Computed values

With r²SCAN, we obtain for trigonal SrSn₂ in P3̄m1, No. 164 a mean Sr Bader volume of 21.9 Å3 and a mean Sn Bader volume of 38.7 Å3. With r²SCAN, we obtain for HfMn2 in P63/mmc a mean Hf Bader volume of 15.7 Å3 and a mean Mn Bader volume of 15.8 Å3. With r2SCAN+U, we obtain for Sr3Fe2GaO9 in P-3m1 a mean Sr Bader volume of 15.0 Å3, a mean Fe Bader volume of 6.5 Å3, a mean Ga Bader volume of 6.6 Å3 and a mean O Bader volume of 11.8 Å3. With r²SCAN, we obtain for monoclinic Na₄ScSbO₆ in C2, No. 5 a mean Na Bader volume of 7.9 Å3, a mean Sc Bader volume of 8.5 Å3, a mean Sb Bader volume of 9.3 Å3 and a mean O Bader volume of 15.5 Å3. Calculations on monoclinic C₈H₄Br₆ in P2₁/c, No. 14 with r2SCAN+rVV10 yield a mean C Bader volume of 9.6 Å3, a mean H Bader volume of 5.4 Å3 and a mean Br Bader volume of 33.2 Å3. Calculations on triclinic C₁₁H₁₂O₆ in P1̄, No. 2 with r2SCAN+rVV10 yield a mean C Bader volume of 8.5 Å3, a mean H Bader volume of 5.1 Å3 and a mean O Bader volume of 15.7 Å3. With r²SCAN, we obtain for GeO2 in I-4m2 a mean Ge Bader volume of 8.0 Å3 and a mean O Bader volume of 18.6 Å3. Calculations on tetragonal ordered Hf₀.₂Zr₀.₈N in I4/m, No. 87 with r²SCAN yield a mean Hf Bader volume of 11.0 Å3, a mean Zr Bader volume of 11.5 Å3 and a mean N Bader volume of 12.5 Å3. Calculations on tetragonal Fr₂NaI in P4/mmm, No. 123 with r2SCAN+rVV10 yield a mean Fr Bader volume of 55.0 Å3, a mean Na Bader volume of 69.6 Å3 and a mean I Bader volume of 58.5 Å3. Calculations on monoclinic Ti₅Ta in Cm, No. 8 with r²SCAN yield a mean Ti Bader volume of 15.6 Å3 and a mean Ta Bader volume of 26.5 Å3. With r2SCAN+U, we obtain for monoclinic Ba₃Ti₂MoO₉ in C2/m, No. 12 a mean Ba Bader volume of 20.5 Å3, a mean Ti Bader volume of 7.0 Å3, a mean Mo Bader volume of 10.3 Å3 and a mean O Bader volume of 12.2 Å3. Calculations on rhombohedral Sc₄NiRu₂ in R3̄m, No. 166 with r²SCAN yield a mean Sc Bader volume of 11.8 Å3, a mean Ni Bader volume of 18.0 Å3 and a mean Ru Bader volume of 30.7 Å3. Calculations on hexagonal RbTaTe₃ in P6₃/mmc, No. 194 with r2SCAN+rVV10 yield a mean Rb Bader volume of 29.0 Å3, a mean Ta Bader volume of 15.3 Å3 and a mean Te Bader volume of 42.1 Å3. With r2SCAN+U, we obtain for tetragonal LiV₂F₆ in P4₂/mnm, No. 136 a mean Li Bader volume of 3.0 Å3, a mean V Bader volume of 8.9 Å3 and a mean F Bader volume of 13.4 Å3. Calculations on BaSrHfSnO6 in F-43m with r²SCAN yield a mean Ba Bader volume of 21.6 Å3, a mean Sr Bader volume of 17.3 Å3, a mean Hf Bader volume of 9.6 Å3, a mean Sn Bader volume of 9.4 Å3 and a mean O Bader volume of 13.7 Å3. Calculations on tetragonal Ta₂Ir₂InSb in I4̄2d, No. 122 with r²SCAN yield a mean Ta Bader volume of 15.5 Å3, a mean Ir Bader volume of 24.2 Å3, a mean In Bader volume of 18.4 Å3 and a mean Sb Bader volume of 20.9 Å3. Calculations on Cr2Ti3Sb(PO4)6 in P1 with r2SCAN+U yield a mean Cr Bader volume of 12.8 Å3, a mean Ti Bader volume of 7.4 Å3, a mean Sb Bader volume of 15.9 Å3, a mean P Bader volume of 2.8 Å3 and a mean O Bader volume of 15.6 Å3. With r²SCAN, we obtain for orthorhombic TbPdGe₂ in Immm, No. 71 a mean Tb Bader volume of 17.5 Å3, a mean Pd Bader volume of 19.9 Å3 and a mean Ge Bader volume of 19.9 Å3. Calculations on cubic ScAuZn₂ in F4̄3m, No. 216 with r²SCAN yield a mean Sc Bader volume of 10.7 Å3, a mean Au Bader volume of 24.4 Å3 and a mean Zn Bader volume of 15.5 Å3. With r²SCAN, we obtain for Mn12SiP3 in P1 a mean Mn Bader volume of 12.0 Å3, a mean Si Bader volume of 15.9 Å3 and a mean P Bader volume of 16.7 Å3. Calculations on tetragonal Nb₃PdAg in I4mm, No. 107 with r²SCAN yield a mean Nb Bader volume of 16.5 Å3, a mean Pd Bader volume of 18.5 Å3 and a mean Ag Bader volume of 18.1 Å3. With r²SCAN, we obtain for tetragonal Nb₂Ni₉Al in P4/mmm, No. 123 a mean Nb Bader volume of 12.1 Å3, a mean Ni Bader volume of 12.3 Å3 and a mean Al Bader volume of 5.6 Å3. Calculations on LaScMoO6 in P312 with r²SCAN yield a mean La Bader volume of 19.3 Å3, a mean Sc Bader volume of 8.2 Å3, a mean Mo Bader volume of 8.4 Å3 and a mean O Bader volume of 14.7 Å3. With r²SCAN, we obtain for tetragonal LaRhAg₂ in I4/mmm, No. 139 a mean La Bader volume of 19.4 Å3, a mean Rh Bader volume of 21.3 Å3 and a mean Ag Bader volume of 19.5 Å3. Calculations on monoclinic CaLaCrWO₆ in Pc, No. 7 with r2SCAN+U yield a mean Ca Bader volume of 11.6 Å3, a mean La Bader volume of 17.2 Å3, a mean Cr Bader volume of 7.5 Å3, a mean W Bader volume of 10.7 Å3 and a mean O Bader volume of 12.2 Å3. Calculations on monoclinic K₃Y₂ScS₆ in C2/m, No. 12 with r2SCAN+rVV10 yield a mean K Bader volume of 20.4 Å3, a mean Y Bader volume of 14.4 Å3, a mean Sc Bader volume of 10.5 Å3 and a mean S Bader volume of 32.4 Å3. With r2SCAN+rVV10, we obtain for monoclinic AuPCl₄ in P2₁/c, No. 14 a mean Au Bader volume of 26.2 Å3, a mean P Bader volume of 9.7 Å3 and a mean Cl Bader volume of 29.9 Å3. With r²SCAN, we obtain for tetragonal Y₄MgIn₃ in I4/mmm, No. 139 a mean Y Bader volume of 19.5 Å3, a mean Mg Bader volume of 20.3 Å3 and a mean In Bader volume of 38.1 Å3. With r2SCAN+U, we obtain for triclinic BaV₂(P₂O₇)₂ in P1̄, No. 2 a mean Ba Bader volume of 25.5 Å3, a mean V Bader volume of 7.9 Å3, a mean P Bader volume of 2.8 Å3 and a mean O Bader volume of 15.4 Å3. With r²SCAN, we obtain for orthorhombic AgCuS in Fddd, No. 70 a mean Ag Bader volume of 19.5 Å3, a mean Cu Bader volume of 15.8 Å3 and a mean S Bader volume of 21.1 Å3. With r2SCAN+rVV10, we obtain for tetragonal La₂Sb₂TeS in P4mm, No. 99 a mean La Bader volume of 22.1 Å3, a mean Sb Bader volume of 30.7 Å3, a mean Te Bader volume of 36.6 Å3 and a mean S Bader volume of 31.0 Å3. Calculations on Mo5NiIr4 in P4/mmm with r²SCAN yield a mean Mo Bader volume of 12.9 Å3, a mean Ni Bader volume of 12.7 Å3 and a mean Ir Bader volume of 16.7 Å3.